## CoFe3Sc2 [P63/mmc]
r2SCAN results
total magnetic moment per atom: 1.15 μB/atom